Calculated properties

one F atom replacing one O atom in a-InGaZnO4 cooled at a rate of 270 K ps⁻¹, O site originally coordinated by Zn (1.93 Å) and two In (2.06 and 2.13 Å) by HSE06 (relaxed in HSE06) (remark: a learned potential made the glass; not checked against measurements; one site in one model) => Fermi level, counted upwards from the conduction band minimum, at which the ion takes two electrons and parts into a neutral O vacancy and a distant ion (charge +1) 0.76 eV